Si: the Si(001) surface with 3 O and 1 H added, structure 8f4bf8; PBEsol; energy from the start -0.10 eV